| Formula | Symmetry | Method | Elastic constant C44 [GPa] | Elastic constant C55 [GPa] | Elastic constant C66 [GPa] |
|---|---|---|---|---|---|
| Zr4ZnGa3 | Pmm2 | DFT (r2SCAN) | 66.2 | 63.3 | 132 |